Computed values

Task: estimate the MACE-MPA-0+D3(BJ) (machine-learned potential) result for W2Mo2S7Se in Pm.
Answer: volume per atom 18.0 Å³/atom